First-principles data

rock-salt lithium fluoride, (001) slab, 10.0-Å-thick slab by HSE06@PBE => calculated lowest direct bandgap 8.836 eV; vs experiment: bulk LiF (Fm-3m): band gap = 14.4 eV
ZrOS (P3m1) by r²SCAN => calculated lowest direct bandgap 2.483 eV